Task: estimate the SG4 result for a LaRuIrB$_2$(1 0 0) slab [I$\bar{4}$m2, #119] (3.9 Å film).
Answer: surface energy per unit area 2.31 J m⁻²

Q: What does SevenNet-0 (machine-learned potential) give for the (100) surface of stannite Cu2HgSiTe4 [I-42m] (9.1 Å film)?
A: The surface energy per unit area is 0.34 J m⁻².

Task: estimate the DFT (LDA) result for a ScCr$_2$Te$_4$(0 0 1) slab [C2/m, #12] (6.1 Å film) (remark: doubtful: it includes the strain energy of another functional's geometry).
Answer: surface energy per unit area 0.83 J m⁻²

Q: What does DFT-PBEsol give for the (100) surface of TaPd8 [I4/mmm] (16.5 Å film)?
A: The surface energy per unit area is 2.14 J m⁻².

Task: estimate the DFT (r2SCAN) result for a ZrCoGa(10$\bar{1}$0) slab [P$\bar{6}$2m, #189] (19.8 Å film).
Answer: surface energy per unit area 2.03 J m⁻²

Task: estimate the DFT-PBEsol result for a ZrTi$_5$(10$\bar{1}$0) slab [P$\bar{6}$2m, #189] (8.9 Å film).
Answer: surface energy per unit area 2.16 J m⁻²

Task: estimate the hybrid DFT (HSE06) result for the (010) surface of Y7Pt2Se2 [Imm2] (15.1 Å film) (remark: doubtful: it includes the strain energy of another functional's geometry).
Answer: surface energy per unit area 1.48 J m⁻²

Q: What does optB88-vdW give for a Nb$_2$Te$_3$(1 0 0) slab [C2/m, #12] (6.2 Å film) (remark: doubtful: it includes the strain energy of another functional's geometry)?
A: The surface energy per unit area is 0.14 J m⁻².